DFT results

| compound | space group | system | method | remark | result |
|---|---|---|---|---|---|
| a-In-Ga-O (cation ratio In:Ga = 1:5) | - | 108 O atoms, defect-free, quenched sample 8 | LAK on r²SCAN geometries | such values missed their lab check; a learned potential made the glass | overall mean magnitude of the ¹⁷O NMR quadrupolar coupling C_Q 4.60 MHz; mean absolute ¹⁷O C_Q of the 94 OM3 sites (M = metal) 4.87 MHz; mean absolute ¹⁷O C_Q of the 12 OM4 sites (M = metal) 2.39 MHz |
| As dangling-bond defect (two As–Ga back bonds, one As–Al) in the interfacial region of Al2O3 on As-terminated GaAs(001) | - | 1.0 Å into the GaAs from interface 2, the lower As-terminated (001) face of GaAs against Al2O3, total charge +1, reaction: among the atoms of As-H, a step that breaks As-H and forms As-H and As-As | HISS + transition-state theory with a kT/h prefactor | one path at one site in one model; a more direct path may be much lower; not checked against measurements | order of magnitude, log10(k/s⁻¹), of the forward rate with zero-point vibrational energy correction at 125 °C -2.3; order of magnitude, log10(k/s⁻¹), of the forward rate with zero-point vibrational energy correction at 400 °C 4.1 |
| 3C-gallium phosphide | - | interstitial Li atom, with the pure elements as reservoirs | rev-vdW-DF2 with HSE06 band edges | a lower state may be missing; not checked against measurements | formation energy (E_F = E_g/2) 0.00 eV; favoured charge state with the Fermi energy at the middle of the band gap 1 e |
| bare Ru(0001) | - | band of the in-plane vibration of H bonded to three Ru (mixed with the up-and-down vibration of H bonded to three Ru; the higher in wavenumber of 2 such; 3 modes per cell) at the reacting site before the step SiH2* → SiH* + H* (earlier: SiH4 dissociates at its bond to H, then the fragment gives H to the face), 1.0 nm² cell | rev-vdW-DF2 | not checked against measurements; one H had left the Si atom beforehand, which the equation doesn't show | IR band intensity per simulation cell (electric field along the surface normal) 1.4 km/mol |
| cubic BN (F-43m) with a 1.56% Be fraction on the B sublattice (1.3×10²¹ cm⁻³) | - | periodic array of neutral dopants, at the undoped r2SCAN lattice, no spin-orbit coupling | DFT-r2SCAN | the same calculation in HSE06 missed its lab check | optical mass m_opt of the pristine host in the rigid-band approximation (RBA) at equivalent hole doping 0.703 m_e; unscreened Drude plasma frequency of the pure host with equivalent rigid-band hole doping 1.61 eV |
| molybdenum disilicide (MoSi2) | I4/mmm, no. 139 | vacancy-assisted Pd migration, on Si's site, paired with a vacancy of Si, rich limits set by the pure elements or spontaneous vacancies, ignoring other compounds | optB86b-vdW on r²SCAN geometries | the same calculation in r2SCAN missed its lab check; may not be converged with the cell's size; an upper bound; diffusion in real samples may be far faster | activation energy of diffusion with equilibrium vacancies, Mo-rich 2.36 eV; activation energy of diffusion with equilibrium vacancies, Si-rich 3.04 eV |
| one tin atom adsorbed on the bare (0001) face of β-phase Si3N4 | - | - | r²SCAN+rVV10 | this method missed its lab check on barriers; the surface is metastable, as it has a lower form | surface migration energy by the hopping mechanism, easiest direction 0.732 eV |
| alpha-alumina | R-3c, no. 167 | Cl incorporated on the O sublattice neighboring F incorporated on the O sublattice, charge -1, spin 1/2, about C1 symmetry, nucleus: Cl with 4 Al at 2.20 to 2.43 Å and 1 F at 2.37 Å, part of the defect, 2.43 Å from the atom with the most spin | DFT-HSE06 | this charge is never the stable one | ³⁵Cl quadrupole coupling constant 15.4 MHz; nuclear quadrupole coupling asymmetry η 0.50; atomic spin population (Voronoi partitioning) 0.023 electrons; s-projected spin magnetization within the atom's PAW sphere 0.002 electrons; integrated p spin density inside the atomic PAW sphere 0.005 electrons; N_d↑ − N_d↓ in the atom's PAW sphere 0.006 electrons |
| a-In-Zn-O (cation ratio In:Zn = 1:5) | - | In atom (bonded to 6 O at 2.13 to 2.33 Å), defect-free, quenched sample 6 | r²SCAN with semicore states | such values missed their lab check, which had only other elements; a learned potential made the glass | C_Q(¹¹⁵In) -165 MHz |
| a single Au adatom on bare monoclinic HfO2(-111) | - | - | DFT-PBEsol | the same calculation in r2SCAN+rVV10 missed its lab check on barriers | surface migration energy by the hopping mechanism, easiest direction 0.341 eV; hopping diffusion barrier E_hop along the next-easiest direction after the easiest 0.423 eV |
| amorphous In-Ga-Zn oxide (In:Ga:Zn = 5:1:3) | - | In atom (with a share of the trapped electrons; neighbours O at 2.18, 2.19, 2.28, 2.31 and 2.52 Å; nearest metal In at 2.91 Å; 1.89 Å from the defect) at an O vacancy with one H 2.5 Å away (charge -1; as H on metal; the missing O was bonded to 2 In, 1 Ga and 1 Zn; the metals nearest to the vacant site are In at 1.8 Å, In at 1.9 Å, In at 2.7 Å, In at 3.3 Å and Ga at 3.6 Å) | HSE06 ΔSCF on r²SCAN geometries | not checked against measurements; a learned potential made the glass; it may ionize in a larger cell; metals trap two of the electrons, and in HSE06 such forms are almost never as stable as charge +1; without the cell's charged background, about 0.2 eV higher per unit of positive charge | ΔE_B(In 3d) with respect to the pristine-film In average -0.44 eV |
| ordered Hf0.5Zr0.5O2 | Pc, no. 7 | N incorporated on the O sublattice neighboring Y incorporated on the Zr sublattice, polar orthorhombic phase, Hf and Zr in alternate (001) planes, charge +2, at a 3-fold site of O, C1 symmetry, local vibrational mode: the only one | DFT-r2SCAN | the structure may be metastable in r2SCAN | kinetic energy distribution (KED) fraction for the N atom in the defect 0.66; fractional contribution to the kinetic energy of the mode from one oxygen atom located 1.46 Å from the defect nitrogen 0.19; fractional contribution to the kinetic energy of the mode from one oxygen atom located 1.48 Å from the defect nitrogen 0.13 |
| bare C54-TiSi2(001) | - | C atom (in C3H9Si; bonded to 3 H and Si; one of 2 alike) of reacted SiMe3(OMe) (split into C3H9Si (on Si and Ti) and CH3O (on Ti)), coverage 0.64 per nm² | PBEsol ΔSCF on r²SCAN+rVV10 geometries | its lab check passed, but had no case like this; the thin slab distorts; the surface is metastable, as it has a lower form; other products may be lower | E_B(C 1s) (E_F = 0, calibrated to one experimental line) 284.24 eV |
| isolated W adatom on Cu(100) with 25% Ta in the top layer | - | - | r²SCAN+rVV10 | this method missed its lab check on metal adatoms; a lower site may have been missed; the added element's arrangement is assumed; one such structure, met by chance | E_ads relative to the isolated atom, incorporated or surface-restructured configuration -7.604 eV |
| amorphous Si2N2O | - | reaction Si-N + HCl → Si-Cl + H-N of one molecule with one Si-N bond, at one 1.72 Å bond picked for a low transition state, with the attacked Si bonded to 1 O and 3 N, and the leaving N to 3 Si at angles of 87° and 122° to the bond | r²SCAN+rVV10 | a learned potential made the glass | calculated band gap at Γ of the host cell before the molecule is added 3.21 eV; calculated E_g(Γ) of the cell in the reactant complex 3.21 eV |
| non-crystalline In–Ga–Zn oxide with [In]:[Ga]:[Zn] = 10:1:1 | - | O atom (of those within 4 Å) whose 1s level changes most at an O vacancy holding one H (charge -1; with two electrons trapped on metals) | r²SCAN ΔSCF | not checked against measurements; a learned potential made the glass; most sites may ionize in a larger cell; some sites aren't minima in HSE06; some sites include a lasting rearrangement of the glass; most sites are probably less stable than at charge +1 | intersite spread in the chemical shift of the O 1s photoelectron binding energy (1σ, 23 sites) 0.35 eV |
| Hf(NEtMe)4 adsorbed on a free monolayer of WS2 | - | coverage 0.72 per nm², intact | r²SCAN+rVV10 | - | shortest non-bonded adsorbate Hf to surface S distance 4.00 Å; largest change in Hf-N bond length on adsorption 0.018 Å; largest change in C-N bond length on adsorption 0.012 Å |
| bare rutile TiO2(110) | - | ordered monolayer of the phosphonic acid C11H25O3P (R-PO(OH)2 → RPO3H* + H*, R = undecyl, H* on a surface anion), 3.49 molecules per nm², 2 per cell | BEEF-vdW on rev-vdW-DF2 geometries | not checked against measurements; sensitive to the slab's thickness; protons moved, so the layer isn't quite the equation's product | reaction energy per molecule relative to the uncoated surface and gas-phase molecules (negative = favorable) -2.40 eV |
| elementary step (CH3)2NNH2* → N(CH3)2* + NH2* over Mo(110) at an (EtCp) precoverage of 2.3 per nm² | - | 1.75 nm² cell | harmonic transition-state theory on optB88-vdW//rev-vdW-DF2 | the same calculation in rev-vdW-DF2 missed its lab check on clean surfaces' barriers; any barrier to entering the layer is left out; may be too fast, as any rise to the separated fragments isn't counted | decadic logarithm of the reactive sticking coefficient at 300 °C in the absence of blocking by the layer -0.3 |
| one additional Mo atom in an amorphous SiOₓ network with x = 1.75 | - | mean over cells' lowest sites | r²SCAN+rVV10 on r²SCAN geometries | not checked against measurements; the glass is a bond-switching model; inside a band | E(+3/+2) - E_VBM -1.14 eV |
| Cr_Mo + H adatom pair in a suspended 2H-MoSe2 monolayer | - | - | DFT-HSE06 | the same atoms are lower as another defect; such sites, shapes and spins missed their lab check | minimum H–Se distance for defect charge -1 1.49 Å; vertical height of H above the outermost atomic layer of the monolayer, charge state -1 1.17 Å; net Bader charge of H in the -1 charge state -0.09 e; minimum Cr–Se distance for defect charge -2 2.41 Å; net Bader charge of Cr in the -2 charge state 1.10 e; minimum H–Se distance for defect charge -2 1.49 Å |
| rutile tin dioxide | - | Cd incorporated on the Sn sublattice, net spin 1 μB at charge -1 and 0 μB at charge -2 | DD-r²SCAN | such barriers missed their lab check, and real ones can be far lower | classical electron capture barrier at charge -1 from the configuration coordinate diagram 0.78 eV; Marcus electron-capture barrier, q = -1 0.96 eV; nonradiative hole capture barrier in the Marcus approximation, charge state -2 before capture 0.42 eV |
| a-In-Zn-O (cation ratio In:Zn = 5:1) | - | In atom (with a share of the trapped electrons; neighbours O at 2.09, 2.11 and 2.15 Å; nearest metal In at 2.78 Å; 4.36 Å from the defect) at interstitial H (charge -1; as a hydroxyl; nearest metals Zn at 2.2 Å, In at 2.3 Å, In at 2.6 Å, In at 2.8 Å and In at 3.4 Å) | HSE06 on r²SCAN geometries | such values missed their lab check, which had only other elements; a learned potential made the glass; it may ionize in a larger cell; metals trap two of the electrons, and in HSE06 such forms are almost never as stable as charge +1; the sign means little, as η is near 1 | C_Q(¹¹⁵In) 218 MHz; asymmetry parameter of the nuclear quadrupole interaction 0.89 |
| alpha-quartz silica | - | Ge incorporated on the Si sublattice neighboring an interstitial Na atom, net spin 0 μB at charge +1 and 1 μB at charge 0, in a metastable form at charge 0 | HISS | one charge is never the lowest (negative U) | ΔQ (+1/0) 5.37 amu^½ Å; maximum displacement of any atom between the q = +1 and q = 0 geometries 0.48 Å |
| O vacancy with added F near the interface of monoclinic HfO2(001) on amorphous SiO2 | - | 0.2 Å into the monoclinic HfO2 from interface 1 | HISS | one site in one model; the defect moves or rebonds away from this site; includes a wider rearrangement of the stack; its depth differs with its charge; not checked against measurements | energy gain on capture of a free F atom (positive if bound) without change of the charge state +1 7.20 eV; energy gain on capture of a free F atom (positive if bound) without change of the charge state -1 6.34 eV; binding energy (positive if bound) relative to a free F atom (Fermi level at the VBM of monoclinic HfO2) 0.13 eV; binding energy (positive if bound) relative to a free F atom (Fermi level at mid-gap of monoclinic HfO2) 3.38 eV; binding energy (positive if bound) relative to a free F atom (Fermi level at the CBM of monoclinic HfO2) 6.12 eV |
| amorphous In-Ga-Zn oxide (In:Ga:Zn = 4:1:1) | - | Ga atom (neighbours O at 1.89, 1.91, 1.93 and 2.05 Å; nearest metal Ga at 2.86 Å; 1.9 Å from the defect) with the most spin in its sphere at an O vacancy with one H 2.0 Å away (charge 0; as H on metal; the missing O was bonded to 3 In and 1 Zn; the metals nearest to the vacant site are In at 1.9 Å, Ga at 1.9 Å, In at 2.5 Å, In at 3.0 Å and Zn at 3.0 Å) | LAK on r²SCAN geometries | not checked against measurements; a learned potential made the glass; the structure isn't a minimum in HSE06; it may ionize in a larger cell; the isotropic part lacks core polarization; this form is never the stable one in HSE06 | isotropic average Tr(A)/3 of the ⁶⁹Ga hyperfine tensor 1178 MHz; ⁶⁹Ga hyperfine tensor principal component with the smallest absolute value 1120 MHz; ⁶⁹Ga hyperfine coupling A_yy (intermediate-magnitude principal value) 1120 MHz; largest-magnitude principal value of the ⁶⁹Ga hyperfine tensor 1292 MHz |
| SiF3–OSi(OH)3 + H2O (aqueous Si–O cleavage, SiO2 cluster model) | - | 1 further explicit water, in pure water, associative path | r²SCAN-D4/SMD//B3LYP-D4 | this method missed its lab check; the change with temperature is unreliable; the vibrations don't confirm a saddle | log10 of the pseudo-first-order Eyring rate constant per bond in s⁻¹ at 80 °C in pure water 5.4; log10 of the pseudo-first-order Eyring rate constant per bond in s⁻¹ at 160 °C in pure water 5.2 |
| short-circuited TiN(111)/Hf0.5Zr0.5O2(001)/TiN(111) capacitor with a polar Pca2_1 film and Ti-terminated electrodes | - | 8 cation planes thick, ordered alloy, rock-salt TiN strained to fit the film, abrupt single-domain model, polarization counted from cubic fluorite, with Ti in place of all the outermost cations at its top interface, polarized toward the top interface | LDA on r²SCAN+rVV10 geometries | not checked against measurements; sensitive to spin; the film became distorted at an interface | electric field in the film perpendicular to the interfaces (positive in the polarisation direction) -0.8 MV/cm |
| GaF3 (01-12) facet at its site of sixfold coordination | - | ligand transfer F* + SiCl2(CH3)2 → Cl* + SiFCl(CH3)2, which hands Cl to a top Ga atom (originally bonded to 6 F), 2.01 nm² cell | r²SCAN+rVV10 | - | length of the Cl–Ga bond formed in the reaction, in the product geometry 2.13 Å |
| dissociation SiH2Cl2* → SiH2Cl* + Cl* on the mixed Ru/Si-terminated RuSi(110) surface (CsCl structure) precovered with 16.5 Ru atoms per nm² | - | 0.97 nm² cell | rev-vdW-DF2 | this method missed its lab check on clean surfaces' barriers; the program warned about an electronic state; an adsorbed state may be short-lived; it may split as it lands; the surface itself rearranges; a lower path, on which other bonds change too, may exist; the path may rise further; only an estimate, as no saddle converged | activation energy from the adsorbed reactant 0.52 eV |
| wurtzite GaN | P63mc | Cu on Ga's site, neutral, 2 unpaired electrons, 1e20 defects/cm³, averaged over directions | r²SCAN + T-matrix and Boltzmann transport | this method missed its lab check; leaves out scattering by the defect's spin or reorientation; rough, as its electronic state depends on the k-points | lattice thermal conductivity κ_L at 300 K in the mass-only approximation for defect scattering 236 W/m·K; lattice thermal conductivity at 300 K with defect scattering from force-constant changes only 114 W/m·K |
| HCHO* → CH2* + O* on Ir(111) precovered with 2.9 PF3/nm² | - | 1.03 nm² cell | harmonic transition-state theory on optB88-vdW//rev-vdW-DF2 | the same calculation in rev-vdW-DF2 missed its lab check on clean surfaces' barriers; an adsorbed state may be short-lived | log₁₀(k_−1/s⁻¹), reverse step, per site with θ = 1 for each reacting adsorbate, T = 300 °C 3.5 |